{"formula": "PdAg₄Au", "sg": "C2/m, no. 12", "xc": "DFT-r2SCAN", "quadrupole coupling size (Au) [MHz]": 112, "highest NQR line (Au) [MHz]": 56.2}
{"formula": "Fe₂NiAuN", "sg": "P4/mmm, no. 123", "xc": "DFT-r2SCAN", "field gradient Vzz (Au) [×10²¹ V/m²]": -1.39, "field gradient's asymmetry (Au)": 0.75, "quadrupole coupling size (Au) [MHz]": 18.4, "highest NQR line (Au) [MHz]": 10.0}
{"formula": "Ca₄Ag₃Au", "sg": "Pmm2, no. 25", "xc": "DFT-r2SCAN", "field gradient Vzz (Au) [×10²¹ V/m²]": 12.2, "field gradient's asymmetry (Au)": 0.73, "quadrupole coupling size (Au) [MHz]": 161, "highest NQR line (Au) [MHz]": 87.6}
{"formula": "CsMnBr₃", "sg": "P6₃/mmc, no. 194", "xc": "r²SCAN with spin–orbit coupling", "orbital moments (spins along c, Mn) [μB]": 0.013, "orbital moments (spins along a, Mn) [μB]": 0.013}
{"formula": "BaSrCa2Au", "sg": "P4/mmm", "case": "197Au Mössbauer spectrum", "xc": "DFT-r2SCAN", "quadrupole splitting (Au) [mm/s]": 2.15, "field gradient Vzz (Au) [×10²¹ V/m²]": 20.3, "field gradient's asymmetry (Au)": 0.00}
{"formula": "amorphous As17Ge10Te73", "xc": "r²SCAN with HSE06's shift", "remark": "a learned potential made the glass; this method failed a lab check: Tauc gap, between like materials", "theoretical Tauc gap [eV]": 0.614}
{"formula": "K₂NaVF₆", "sg": "R-3m, no. 166", "xc": "r²SCAN with spin–orbit coupling", "magnetic anisotropy constant [MJ/m³]": -0.18, "magnetic anisotropy energy [meV per magnetic atom]": -0.16}
{"formula": "La₂AuSi", "sg": "P2₁/m, no. 11", "xc": "DFT-r2SCAN", "field gradient Vzz (Au) [×10²¹ V/m²]": 23.0, "field gradient's asymmetry (Au)": 0.24, "quadrupole coupling size (Au) [MHz]": 305, "highest NQR line (Au) [MHz]": 154}